Simulation summary

crystal & space group & functional & ⟨d$_{NN}$⟩ (P site, 3-fold coordination) [Å] \\
\hline
InPS & C2/m & r2SCAN+D3(BJ) & 2.396 \\